Computed values

[r²SCAN] La2Au3Zn (space group Fmmm): ΔHf = -0.82 eV atom⁻¹
[r²SCAN] MgAg₂ZnGa (space group P3m1, No. 156): ΔHf = -0.05 eV atom⁻¹
[r²SCAN] SrLa₃Fe (space group Pm3̄m, No. 221): ΔHf = 0.18 eV atom⁻¹
[r²SCAN] HfNi₁₂Ga₃ (space group P4/mmm, No. 123): ΔHf = -0.33 eV atom⁻¹
[r2SCAN+rVV10] BaPoS₃ (space group Pnma, No. 62): ΔHf = -1.08 eV atom⁻¹
[r2SCAN+U] Ag7CrF12 (space group R-3): ΔHf = -1.55 eV atom⁻¹
[r2SCAN+U] TlIn₂NpBr₆ (space group R3, No. 146): ΔHf = -1.26 eV atom⁻¹
[r²SCAN] Ba₆MgGa₂ (space group Immm, No. 71): ΔHf = -0.22 eV atom⁻¹
[r²SCAN] CaY4S4 (space group C2/m): ΔHf = -2.03 eV atom⁻¹
[r2SCAN+rVV10] Zr₂PS₂ (space group R3̄m, No. 166): ΔHf = -1.68 eV atom⁻¹
[r²SCAN] CoCu (space group R3̄m, No. 166): ΔHf = 0.04 eV atom⁻¹
[r2SCAN+rVV10] NbVTe₄ (space group P2/m, No. 10): ΔHf = -0.48 eV atom⁻¹
[r²SCAN] NiP₄ (space group P2₁/c, No. 14): ΔHf = -0.22 eV atom⁻¹
[r2SCAN+rVV10] Cs₄Ce₃PuSe₈ (space group R3̄m, No. 166): ΔHf = -1.97 eV atom⁻¹
[r2SCAN+U] K2LiMn(CO3)(PO4) (space group P21/m): ΔHf = -2.23 eV atom⁻¹
[r²SCAN] LaAuGa₅ (space group P4/mmm, No. 123): ΔHf = -0.37 eV atom⁻¹